tetragonal SnZn3SeTe3 (P4/mmm, no. 123) by HSEsol → electronic density of states near the Fermi level (within about 0.2 eV) 0.187 states/eV per atom
tetragonal Zr-Zn-In compound ZrZnIn2 (P4/mmm, no. 123) by PBEsol → volume per atom 19.5 Å3/atom
orthorhombic Al3BP4 (Amm2, no. 38) by LDA → calculated bandgap 0.89 eV
hexagonal ordered In0.5Al0.5Ag3 (P-6m2, no. 187) by PBEsol → min. optical phonon freq. at Γ (imag. as negative) 55.74 1/cm, phonon-limited in-plane resistivity ρab at room temperature 7.013 μΩ·cm, phonon contribution to the c-axis resistivity at room temperature 5.240 μΩ·cm, λe-ph 0.329, mean free path le of conduction electrons at room temperature 16.18 nm